Simulation summary

We ran r2SCAN-D4/SMD//B3LYP-D4 on the aqueous cleavage of the Si-H bond of SiH-H on an edge of a ten-atom cage cut from silicon and capped with H, as on a (100) face (a cluster model of silicon) by HF2⁻ (3 further explicit waters, etchant at 1 mol/L, associative path) (remark: this method missed its lab check) and found that its Gibbs energy of the reactant complex relative to the separated reactants (25 °C) is 29.5 kJ/mol, its Gibbs energy of the intermediate relative to the separated reactants (adduct, 25 °C) is 55.0 kJ/mol, its Gibbs energy of the second transition state relative to the separated reactants (Si-H breaks and H transfer, 25 °C) is 76.9 kJ/mol and its Gibbs energy of the product complex relative to the separated reactants (25 °C) is -39.3 kJ/mol.